First-principles data

Formula & Case & Functional & Remark & ¹¹⁵In C_Q [MHz] \\
\hline
amorphous InGaZnO4 & In atom (bonded to 5 O at 2.06 to 2.24 Å), defect-free, quenched sample 5 & HSE06 on r2SCAN geometries & such values missed their lab check, which had only other elements; a learned potential made the glass & 337 \\